At the r²SCAN level, tetragonal Al3Cu12Ge (P4/mmm, tetragonal) shows a reflectance (450 nm) of 49 %, a reflectance (550 nm) of 55 %, a reflectance (633 nm) of 80 % and a reflectance (650 nm) of 82 %.
According to r²SCAN, hexagonal Fe3MnTi2 (P63/mmc, hexagonal) has a reflectance (450 nm) of 54 %, a reflectance (550 nm) of 60 %, a reflectance (633 nm) of 62 % and a reflectance (650 nm) of 62 %.
According to r²SCAN, DyNiSi2 (Cmcm) has a reflectance (450 nm) of 46 %, a reflectance (550 nm) of 50 %, a reflectance (633 nm) of 48 % and a reflectance (650 nm) of 48 %.
According to r²SCAN, cubic Al12Ni (Im-3, cubic) has a reflectance (450 nm) of 82 %, a reflectance (550 nm) of 84 %, a reflectance (633 nm) of 84 % and a reflectance (650 nm) of 84 %.
According to r²SCAN, orthorhombic Al3AgY2 (Fmmm, orthorhombic) has a reflectance (450 nm) of 42 %, a reflectance (550 nm) of 42 %, a reflectance (633 nm) of 49 % and a reflectance (650 nm) of 51 %.
At the r²SCAN level, orthorhombic AlCu3Ba4 (Pmm2, orthorhombic) shows a reflectance (450 nm) of 43 %, a reflectance (550 nm) of 54 %, a reflectance (633 nm) of 54 % and a reflectance (650 nm) of 54 %.
According to r²SCAN, tetragonal Pd2NdGe2 (I4/mmm, tetragonal) has a reflectance (450 nm) of 37 %, a reflectance (550 nm) of 41 %, a reflectance (633 nm) of 51 % and a reflectance (650 nm) of 53 %.
At the r²SCAN level, PuAl2Si2 (Imma) shows a reflectance (450 nm) of 57 %, a reflectance (550 nm) of 60 %, a reflectance (633 nm) of 62 % and a reflectance (650 nm) of 63 %.
At the r²SCAN level, orthorhombic Sn3Ga2Sr2 (Cmcm, orthorhombic) shows a reflectance (450 nm) of 53 %, a reflectance (550 nm) of 56 %, a reflectance (633 nm) of 56 % and a reflectance (650 nm) of 57 %.
According to r²SCAN, tetragonal Sn4Ga5In (P4/mmm, tetragonal) has a reflectance (450 nm) of 90 %, a reflectance (550 nm) of 88 %, a reflectance (633 nm) of 88 % and a reflectance (650 nm) of 88 %.
According to r²SCAN, hexagonal Ga2Rh3La (P6/mmm, hexagonal) has a reflectance (450 nm) of 45 %, a reflectance (550 nm) of 64 %, a reflectance (633 nm) of 59 % and a reflectance (650 nm) of 59 %.
At the r²SCAN level, Pd4Au3Zn (I4/mmm) shows a reflectance (450 nm) of 54 %, a reflectance (550 nm) of 60 %, a reflectance (633 nm) of 63 % and a reflectance (650 nm) of 64 %.
According to r²SCAN, orthorhombic RuSc3Si3 (Pnma, orthorhombic) has a reflectance (450 nm) of 45 %, a reflectance (550 nm) of 47 %, a reflectance (633 nm) of 50 % and a reflectance (650 nm) of 50 %.
According to r²SCAN, rhombohedral Al3Co3Si (R-3m, rhombohedral) has a reflectance (450 nm) of 35 %, a reflectance (550 nm) of 46 %, a reflectance (633 nm) of 52 % and a reflectance (650 nm) of 54 %.
According to r²SCAN, orthorhombic Sn4AgNiSr2 (Amm2, orthorhombic) has a reflectance (450 nm) of 46 %, a reflectance (550 nm) of 44 %, a reflectance (633 nm) of 43 % and a reflectance (650 nm) of 43 %.
At the r²SCAN level, tetragonal Pt3SrP (P4/nmm, tetragonal) shows a reflectance (450 nm) of 52 %, a reflectance (550 nm) of 56 %, a reflectance (633 nm) of 55 % and a reflectance (650 nm) of 55 %.
At the r²SCAN level, cubic ZnCu2Mn (Fm-3m, cubic) shows a reflectance (450 nm) of 33 %, a reflectance (550 nm) of 62 %, a reflectance (633 nm) of 80 % and a reflectance (650 nm) of 82 %.
According to r²SCAN, monoclinic Sn2Co2La2C (C2/m, monoclinic) has a reflectance (450 nm) of 43 %, a reflectance (550 nm) of 45 %, a reflectance (633 nm) of 48 % and a reflectance (650 nm) of 48 %.
At the r²SCAN level, cubic SnAl4Y (F-43m, cubic) shows a reflectance (450 nm) of 70 %, a reflectance (550 nm) of 73 %, a reflectance (633 nm) of 75 % and a reflectance (650 nm) of 77 %.
At the r²SCAN level, La2AuAl2 (C2/m) shows a reflectance (450 nm) of 56 %, a reflectance (550 nm) of 55 %, a reflectance (633 nm) of 56 % and a reflectance (650 nm) of 55 %.
At the r²SCAN level, tetragonal Sn2SbO6 (P42/mnm, tetragonal) shows a reflectance (450 nm) of 6 %, a reflectance (550 nm) of 12 %, a reflectance (633 nm) of 16 % and a reflectance (650 nm) of 15 %.
According to r²SCAN, orthorhombic BiRhY (Pnma, orthorhombic) has a reflectance (450 nm) of 43 %, a reflectance (550 nm) of 42 %, a reflectance (633 nm) of 43 % and a reflectance (650 nm) of 43 %.
At the r²SCAN level, tetragonal AlPt5Sc4 (P4/mmm, tetragonal) shows a reflectance (450 nm) of 34 %, a reflectance (550 nm) of 58 %, a reflectance (633 nm) of 58 % and a reflectance (650 nm) of 61 %.
At the r²SCAN+U level, cubic ScMnBa2O6 (Fm-3m, cubic) shows a reflectance (450 nm) of 19 %, a reflectance (550 nm) of 14 %, a reflectance (633 nm) of 13 % and a reflectance (650 nm) of 12 %.